Computed values

Formula & Symmetry & Case & Method & Result \\
\hline
rhombohedral Sc$_{3}$MgAu$_{4}$ & R$\bar{3}$m & - & r2SCAN & γ (most stable face and termination) 1.03 J/m²; work function of the most stable termination of the lowest-energy surface 3.64 eV \\
trigonal Ce$_{2}$ZrO$_{6}$ & P$\bar{3}$m1 & - & HSE06 & calculated VBM–CBM gap 3.39 eV \\
tetragonal Ba$_{4}$In$_{2}$Te$_{2}$S$_{5}$ & P4/mbm & - & HSE06 & calculated minimum vertical gap between the valence and conduction bands 2.94 eV; calculated band gap in the presence of spin-orbit coupling 2.75 eV \\
cubic Zr$_{2}$TcAl & Fm$\bar{3}$m & (110) facet, slab: large & learned potential, on a structure that it relaxed and DFT didn't & H adsorption energy from a machine-learned potential (geometry optimized with that potential, not DFT) -1.165 eV \\
orthorhombic manganese tellurite & Pnma & gap: HSE06, wavelength: 589, thickness: 500 & r2SCAN+U & calculated E$_{P}$ at the smallest direct gap 0.32 eV \\
rhombohedral Ca$_{8}$Pt$_{6}$Al(PF$_{6}$)F$_{42}$ & R$\bar{3}$ & spin-unpolarized & r2SCAN0 & volume 14.4 Å3/atom \\
tetragonal MnRu$_{5}$Al$_{4}$ & P4/mmm & - & r2SCAN & density 8.37 g/cm³; E$_{compound}$ − E$_{competing}$ phases 25 meV/atom; energy of cohesion 5.51 eV per atom; N(E$_{F}$) 0.62 per eV per atom \\
orthorhombic Rb$_{2}$NiAuO$_{4}$ & Amm2 & - & r2SCAN & bulk modulus B 35 GPa \\
rhombohedral ordered ZnSe$_{0.25}$S$_{0.75}$ & R3m & - & r2SCAN+rVV10 & volume 20.1 Å3/atom \\
Si(CN2)2 & Pn-3m & interstitial Na & the study of a defect (r2SCAN, against HSE06's band edges) & mid-gap defect formation energy in the most favourable chemical-potential limit 0.60 eV; midgap interstitial formation energy E$_{form}$ relative to the elemental phase -0.85 eV \\
trigonal strontium zinc oxide & P3$_{1}$21 & (02$\bar{2}$1) facet & r2SCAN & surface energy σ 1.06 J/m² \\
tetragonal Ag$_{2}$MgSiS$_{4}$ & I$\bar{4}$ & (112) facet & r2SCAN & surface energy σ 0.59 J/m² \\